Computed values

wurtzite AlN [P63mc], Be on Al's site next to Y on Al's site, charge 0, spin 1/2, about C1 symmetry, nucleus: Be with 4 N at 1.79 to 1.83 Å, part of the defect, 1.83 Å from the atom with the most spin; DD-PBE0 on HSE06 geometries; isotropic ⁹Be hyperfine coupling a 4.71 MHz; axial ⁹Be hyperfine coupling b (A∥ = a + 2b) -0.82 MHz; quadrupole coupling eQVzz/h of ⁹Be 0.59 MHz; net spin on the atom (in its Voronoi cell) -0.005 electrons